TiAcLiO₄ (#82) was studied in HSE, where its net moment equals 0.00 μB per atom.
AuKCl₂ (#140) was studied in r²SCAN+rVV10, where its net moment equals 0.00 μB per atom.